Simulation summary

According to r2SCAN+rVV10, a C atom (in C6H17HfN2Se; bonded to 2 H, N and C; one of 2 alike) of the adsorbed product of the step O-Hf(NEtMe)3* + H2Se → O-Hf(NEtMe)2(SeH)* + HNEtMe (earlier: Hf(NEtMe)4 binds at O-H and loses NEtMe as HNEtMe) on (101) surface of α-cristobalite SiO2 with a single-silanol density of 4.9 nm⁻² (areal coverage of 0.61 per square nanometer) (remark: the product may have lower forms) has an internuclear distance of the carbon-hydrogen bond of 1.10 Å, an internuclear distance of the carbon-nitrogen bond of 1.46 Å, an interatomic distance between bonded C atoms of 1.53 Å and a vertical distance above the highest heavy atom of the adsorbate-free surface of 2.1 Å.